Simulation summary

Calculations on an O atom (bonded to 2 In and 2 Zn; 3.51 Å from the defect) at interstitial H (charge -1; as a hydroxyl; nearest metals In at 2.6 Å, Zn at 2.6 Å, Ga at 3.0 Å, Ga at 3.0 Å and Ga at 3.1 Å) in amorphous InGaZnO4 of low density (5.24 g/cm³) with LAK on r²SCAN geometries (remark: such values missed their lab check; a learned potential made the glass; metals trap two of the electrons, and in HSE06 such forms are almost never as stable as charge +1) yield an electric quadrupole coupling constant C_Q of the O-17 nucleus of -1.65 MHz.